Computed values

BEEF-vdW run on Mg2VTaN4 (space group P2/m) (remark: doubtful: it includes the strain energy of another functional's geometry) finished: heat of formation = -1.00 eV per atom
GGA-PBEsol run on Sc2Pd11AuIn2 (space group I4/mmm, #139) finished: heat of formation = -0.67 eV per atom